- H-elimination step cyclo[C(CH$_2$CH$_3$)CH$_2$CH$_2$CH$_2$CH$_2$CH$_2$]* → cyclo[C(CH$_2$CH$_3$)CH$_2$CH$_2$CH$_2$CH$_2$CH]* + H* on an Ru(10-11) slab: harmonic transition-state theory on rev-vdW-DF2 (remark: this method missed its lab check on barriers) log10 k$_f$(200 °C) in s⁻¹ 12.8, log10 k$_f$(300 °C) in s⁻¹ 12.9, log10 k$_f$(400 °C) in s⁻¹ 13.0, log10 of the reverse rate constant in s⁻¹ at 300 °C, per site at unit coverages 5.8
- surface dissociation step H$_2$(ad) → 2 H(ad) on molybdenum(110) with a pre-existing fluorine coverage of 10.7 atoms per nm², simulation cell of 1.12 nm² in the surface plane: harmonic transition-state theory on optB88-vdW//rev-vdW-DF2 (remark: the same calculation in rev-vdW-DF2 missed its lab check on clean surfaces' barriers; an adsorbed state may be short-lived; the layer has a lower arrangement that the search missed) log10 k$_f$(200 °C) in s⁻¹ 10.4, log10 k$_f$(300 °C) in s⁻¹ 10.9, log10 k$_f$(400 °C) in s⁻¹ 11.2
- the reaction Rh(EtCp)(CO)* → Rh(EtCp)* + CO* on Rh(111): harmonic transition-state theory on optB88-vdW//rev-vdW-DF2 (remark: the same calculation in rev-vdW-DF2 missed its lab check on barriers) log10 k$_f$(200 °C) in s⁻¹ 11.6, log10 k$_f$(300 °C) in s⁻¹ 11.8, log10 k$_f$(400 °C) in s⁻¹ 12.0, log10 of the reverse rate constant in s⁻¹ at 300 °C, per site at unit coverages 11.4
- loss of one H atom from adsorbed CHNHC to the Ir(111) surface, leaving CHNC* and H*: harmonic transition-state theory on RPBE//rev-vdW-DF2 log10 k$_f$(200 °C) in s⁻¹ -1.5, log10 k$_f$(300 °C) in s⁻¹ 1.0, log10 k$_f$(400 °C) in s⁻¹ 2.8, log10 of the reverse rate constant in s⁻¹ at 300 °C, per site at unit coverages 1.3
- bond-breaking step that turns adsorbed SiClI$_3$ into adsorbed SiClI$_2$ plus iodine adatom on Ni/Si-terminated NiSi(111): harmonic transition-state theory on r2SCAN+rVV10//rev-vdW-DF2 (remark: the same calculation in rev-vdW-DF2 missed its lab check on barriers; the saddle is mainly another motion than the bond's breaking) log10 k$_f$(200 °C) in s⁻¹ 11.2, log10 k$_f$(300 °C) in s⁻¹ 11.6, log10 k$_f$(400 °C) in s⁻¹ 11.8, log10 of the reverse rate constant in s⁻¹ at 300 °C, per site at unit coverages -6.2, log10 of the reactive sticking coefficient at 300 °C -0.1